Computed values

K₂CdSiSe₄ [I-42m, tetragonal] was studied in HSE06 hybrid DFT, where its volume equals 32.4 Å³ per atom. Be5Ti [P6/mmm] (on the lattice of Be5Hf) was studied in HSE06 hybrid DFT, where its computed band gap equals 0.00 eV. MgCuSe₂ [Cm, monoclinic] was studied in r2SCAN meta-GGA, where its formation energy equals -0.74 eV per atom. Ag2CuSbSe4 [I-42m] was studied in HSE06 hybrid DFT, where its volume equals 26.2 Å³ per atom.